DFT results

With ωB97M-V/SMD//B3LYP-D4, we obtain for the aqueous cleavage of the Si-N bond of Si(NH2)(OH)2-NH2 (a cluster model of silicon nitride) by F⁻ with NH4⁺ (3 further explicit waters, etchant at 1 mol/L, its parts already together, associative path) (remark: this method missed its lab check; in ωB97M-V/SMD it lies below a neighboring minimum, so is no barrier from that side) a free energy of the hydrogen-transfer transition state TS2 with respect to the isolated reactants at 25 °C of 27.3 kJ/mol. With r2SCAN+rVV10, we obtain for the band of the umbrella of CH3 bonded to N (mixed with the antisymmetric deformation of CH3 bonded to N; one mode per cell) at the reacting site after the step SiMe3(NMe2) → SiMe3* + NMe2* on clean β-Si3N4(0001) slab (cell area 1.5 nm²) (remark: such values missed their lab check in r2SCAN+rVV10; the product may have lower forms) a harm. freq. of 1470 cm^-1. With HSE06 on r2SCAN+rVV10 geometries, we obtain for Ca- and Ta-codoped o-ZrO2 (Pca2₁), Ca at 6.25% and Ta at 12.5% of the cation sublattice (zero external stress, single Zr26Ta4Ca2O64 SQS cell, lowest-lying free (unconstrained) switching path found, 32-f.u. cell) a calculated bandgap energy (at the transition state) of 5.29 eV. Calculations on the reaction Zr-O + H2 → Zr-H + H-O of one molecule with one Zr-O bond in vitreous Zr2Al2O7 (one bond selected for low ETS, r = 2.23 Å, CN(attacked Zr) = 7 O, CN(leaving O) = 3 Zr, θ(Zr–O–Zr) = 87° and 146° relative to the bond) with PBE0-D3(BJ) on r2SCAN+rVV10 geometries (remark: not checked against measurements; a learned potential made the glass; other bonds change too; the search is unsure in glasses with a metal) yield an E(pre-reaction complex) − E(empty glass) − E(free molecule) of 0.53 eV.